DFT results

Crystal; System; Functional; Remark; Length of the shortest nickel–carbon bond [Å]; Longest Ni–C bond [Å]; Closest Ni–Pt contact distance to the surface [Å]; max. Ni-Pt bond length (adsorbate-substrate) [Å]; Δz above the uppermost heavy atom of the adsorbate-free surface [Å]
pristine Pt(111); "Ni atom (in C3NiO3; bonded to 3 C, and to 3 Pt of the surface) of the adsorbed product of the step Ni(CO)4 → Ni(CO)3* + CO*, coverage 0.94 × 10¹⁴ cm⁻²"; r2SCAN+rVV10; "the program warned about the relaxation's electronic state; the product may have lower forms"; 1.76; 1.92; 2.55; 2.59; 2.1